Calculated properties

| Formula | Space group | System | Functional | E_form [eV] |
|---|---|---|---|---|
| Ta4CoP | I422, #97 | neutral Ta-on-Co antisite, 24-atom cell, from the pure elements | PBEsol | 3.44 |
| BaInGe | P3m1, #156 | neutral C interstitial, 27-atom cell, from the pure elements | r²SCAN | 2.95 |